First-principles data

Calculations on Rh$_2$Zr$_4$Te$_{13}$ in C2/m with r2SCAN+rVV10 yield a compression modulus of 28 GPa. With r2SCAN+rVV10, we obtain for Li2Ni2C in P4/mmm a compression modulus of 111 GPa. With r2SCAN+rVV10, we obtain for Tl$_2$SnSb$_2$Te$_6$ in P$\bar{3}$1m a compression modulus of 29 GPa. Calculations on NaAcAu2 in Fm-3m with r2SCAN yield a compression modulus of 54 GPa. With r2SCAN+rVV10, we obtain for InBi in F$\bar{4}$3m a compression modulus of 38 GPa. With r2SCAN, we obtain for MgIrGe in Pnma a compression modulus of 144 GPa. With r2SCAN, we obtain for HfMoAl in Amm2 a compression modulus of 159 GPa. With LDA, we obtain for D022 TaPd$_3$ a compression modulus of 259 GPa.